Calculated properties

At the r2SCAN+rVV10//rev-vdW-DF2 level, cyclo[CH(SiCl<sub>3</sub>)CHCHCHCH]/C54-TiSi<sub>2</sub>(131), Si/Ti termination, axes a < b < c (remark: the same calculation in rev-vdW-DF2 missed its lab check on binding energies; some starts fell apart, so it may be short-lived) shows a harmonic free energy of adsorption at 10 Pa (200 °C) of -0.47 eV, a harmonic free energy of adsorption at 10 Pa (300 °C) of -0.17 eV and a harmonic free energy of adsorption at 10 Pa (400 °C) of 0.13 eV.
At the rev-vdW-DF2 level, P(CH<sub>3</sub>)<sub>3</sub> adsorbed on the Al/Cu-terminated (001) surface of η2-CuAl, indexed with b < c < a (remark: this method missed its lab check on binding energies) shows a harmonic free energy of adsorption at 10 Pa (200 °C) of -0.13 eV, a harmonic free energy of adsorption at 10 Pa (300 °C) of 0.12 eV and a harmonic free energy of adsorption at 10 Pa (400 °C) of 0.36 eV.